{"compound": "OH- and H-passivated Si(100)-2×1 with one of each per dimer, lined up on opposite sides of the dimer row", "system": "reaction O-H* + BCl3 → O-BCl2* + HCl (first ligand exchange), slab area 1.18 nm² per cell", "method": "HSE06-D3(BJ)//r2SCAN+rVV10 with a CCSD(T) cluster correction", "remark": "not checked against measurements", "adsorption energy before reaction (negative if bound) [eV]": -1.10, "reaction energy (from the separated reactants to the separated products) [eV]": -0.79, "reaction energy (from the separated reactants to the adsorbed products, before desorption) [eV]": -1.01, "desorption energy of the gaseous product [eV]": 0.22}
{"compound": "(101)-oriented alpha-cristobalite SiO₂ with a silanol number of 4.9 OH/nm2 (all single silanols)", "system": "reaction O-H* + SiH3(NiPr2) → O-SiH2(NiPr2)* + H2 (first ligand exchange), slab area 1.63 nm² per cell", "method": "RPBE//r2SCAN+rVV10", "remark": "not checked against measurements", "adsorption energy before reaction (negative if bound) [eV]": 0.24, "reaction energy (from the separated reactants to the separated products) [eV]": -0.46, "reaction energy (from the separated reactants to the separated products, at the best site found) [eV]": -0.62, "reaction energy (from the separated reactants to the adsorbed products, before desorption) [eV]": -0.44, "desorption energy of the gaseous product [eV]": -0.02}